Simulation summary

formula, system, functional, remark, result
atomic O on (CH₃)₃CN-precovered Mo(110) (1.7 (CH₃)₃CN/nm²), lateral cell area: 1.75 nm², r2SCAN+rVV10//rev-vdW-DF2, the same calculation in rev-vdW-DF2 missed its lab check on clean surfaces, ΔE_form (ref. H₂O(g) and H₂(g)) -2.01 eV
HCOO adsorbed on Ru(0001), -, optB88-vdW//rev-vdW-DF2, the same calculation in rev-vdW-DF2 missed its lab check, "formation energy referenced to gas-phase H₂O, CH₄ and H₂ 0.54 eV"
O interstitial in low-density amorphous InGaZnO₄ (5.53 g/cm³), "at a site where it rests at charge 0 as a peroxide ion, with O bonded to In at 2.29 Å, In at 2.29 Å, and O bonded to In at 2.12 Å, In at 2.22 Å, In at 2.31 Å, Fermi level at the conduction band minimum, against ½O2", r2SCAN, "a learned potential made the glass; not checked against measurements, and a related check on crystals missed; one site in one model", energy required to form the defect in charge state 0 1.03 eV; energy required to form the defect in charge state -2 -0.98 eV